At the PET-MAD-S 1.6 (machine-learned potential) level, fluorite-type PtIn2 shows a Hill-averaged shear modulus GH of 22.02 GPa, a VRH Young's modulus of 60.99 GPa, a single-crystal elastic constant C11 of 119.1 GPa, a single-crystal elastic constant C12 of 72.96 GPa, a single-crystal elastic constant C44 of 21.35 GPa and a ν_VRH of 0.385.
At the DFT (PBE) level, monoclinic ordered CdS0.6Se0.4 (space group No. 8) (+1.5% biaxial strain in the (001) plane) shows a V/N of 27.8 Å^3/atom.
At the r2SCAN meta-GGA level, tetragonal Be2SnSiN4 (space group No. 82) shows a computed Eg of 3.68 eV.
According to HSE06@PBE, monoclinic ordered Ge0.25Si0.75 (space group No. 8) (-1% biaxial strain in the (001) plane) has a computed Eg of 0.99 eV.
According to PBE+D3(BJ), trigonal MgCdSTe (space group No. 156) (+3% biaxial strain in the (0001) plane) has a V/N of 29.8 Å^3/atom.
At the PET-OMat-S (machine-learned potential) level, orthorhombic PbSi3C2Ge2 (space group No. 38) shows a heat of formation of 0.50 eV/atom.
According to r2SCAN meta-GGA, a sheet of BiTeI (-1% biaxial strain in its plane) has a computed lowest direct bandgap of 2.214 eV.
At the DFT (PBE) level, monoclinic Ti6CN5 (space group No. 12) shows a near-Fermi-level density of states (DOS, window half-width ≈ 0.4 eV) of 0.391 states/eV per atom.
At the r2SCAN meta-GGA level, tetragonal Th2In (space group No. 140) (remark: without LO-TO splitting) shows a top zone-centre optical mode of 159 cm⁻¹.
At the DFT-LDA level, tetragonal BaCaHfTiO6 (space group No. 82) shows a cell parameter a of 5.553 Å, a length of lattice vector c of 8.036 Å, a volumetric mass density of 6.699 g cm⁻³, a ⟨dNN⟩ of 2.088 Å, a smallest first-neighbour distance of titanium of 1.954 Å and a maximum distance from Ti to its first-shell neighbors of 1.963 Å.
According to PET-OMat-S (machine-learned potential), trigonal Cd3ZnS3Se (space group No. 156) has a V/N of 25.5 Å^3/atom.
At the SCAN level, monoclinic MnBr2 (manganese(II) bromide) (space group No. 12) (+4.5% shear strain between [010] and [001]) (remark: doubtful: it includes the strain energy of another functional's geometry) shows a strain energy Es of 1.247 meV atom⁻¹.